Computed values

At the optB86b-vdW level, monoclinic Tl₂BiP₂S₇ (space group C2/c) shows an enthalpy of formation of -0.41 eV/atom.
According to PBEsol, chalcopyrite magnesium silicon phosphide has a length of lattice vector c of 10.088 Å. When it is measured, c = 10.114 Å (chalcopyrite, 298 K).
At the BEEF-vdW level, B2 YAu (space group Pm-3m) shows a unit-cell parameter a of 3.627 Å. In the lab, it shows a = 3.559 Å (CsCl type, 298 K).
According to an optimally tuned hybrid with r2SCAN's spin-orbit coupling, K3CdB5O10 (space group P21/c) (on the r2SCAN structure) has a calculated bandgap of 7.71 eV.
According to MS2, titanium tin carbide MAX phase has an enthalpy of formation of -0.77 eV/atom.
At the AM05 level, FeCr2O4 (space group Fd-3m) shows a C33 of 257 GPa, a C44 of 66.2 GPa and a C66 of 66.2 GPa. Experimentally, it has a C44 of 116.7 GPa (chromite, single crystal, 298 K).
According to PET-OMat (a learned potential that was trained on PBE), at its own relaxed structure and not DFT's, orthorhombic cadmium antimonide (space group Pbca) has an enthalpy of formation of -0.04 eV/atom. Experimentally, CdSb (Pbca) has a formation enthalpy of -14.4 kJ/mol, or -0.0746 eV/atom (298 K).
At the revPBE+D3 level, hexagonal Zr₅Ge₃ (space group P6₃/mcm) shows an enthalpy of formation of -0.92 eV/atom.